First-principles data

With r²SCAN on HSE06 geometries, we obtain for a N–N defect pair (N_i–N_i) in 4H-silicon carbide (P63mc, #186) (4H polytype, charge -1, spin 1/2, about C1 symmetry, nucleus: C with 2 N at 1.38 to 1.40 Å and 2 Si at 1.84 to 1.86 Å, 1.38 Å from the atom with the most spin) (remark: this charge is never the stable one) a N↑ − N↓ in the atom's Voronoi cell of 0.067 electrons.
Calculations on interstitial F next to interstitial H in monoclinic HfO2 (P21/c) (charge -1, spin 1/2, about C1 symmetry, nucleus: Hf with 7 O at 2.04 to 2.25 Å, 5.67 Å from the atom with the most spin) with DD-PBE0 on HSE06 geometries (remark: this charge is never the stable one) yield a N↑ − N↓ in the atom's Voronoi cell of 0.007 electrons.
Calculations on a Fe–H defect pair (Fe_i–H_i) in silicon (charge 0, spin 3/2, about Cs symmetry, nucleus: Si with 4 Si at 2.36 to 2.39 Å and 1 Fe at 2.88 Å, 2.88 Å from the atom with the most spin, mean of 2 alike) with HSE06 yield a N↑ − N↓ in the atom's Voronoi cell of -0.002 electrons, a net s-electron spin within the atom's projector augmented-wave sphere of 0.003 electrons, a N_p↑ − N_p↓ in the atom's PAW sphere of -0.001 electrons and a d contribution to the site's PAW-sphere spin magnetisation of 0.002 electrons.
With PBEsol on HSE06 geometries, we obtain for an interstitial O atom in β-silicon nitride (P63/m, #176) (charge -1, spin 1/2, about Cs symmetry, nucleus: Si with 1 O at 1.76 Å and 4 N at 1.77 to 1.92 Å, 1.76 Å from the atom with the most spin) (remark: this charge is never the stable one) a N↑ − N↓ in the atom's Voronoi cell of -0.008 electrons.
Calculations on a C–O defect pair (C_Si–O_i) in alpha-quartz silica (charge +1, spin 1/2, about C1 symmetry, nucleus: Si with 4 O at 1.61 to 1.62 Å, 3.75 Å from the atom with the most spin) with r²SCAN on HSE06 geometries yield a N↑ − N↓ in the atom's Voronoi cell of 0.000 electrons.